| Compound | Space group | System | Functional | H − H(P42/mnm) [meV atom⁻¹] |
|---|---|---|---|---|
| CaH2 | P4_2/nmc, #137 | at 16 GPa | DFT (PBE) | -241.9 |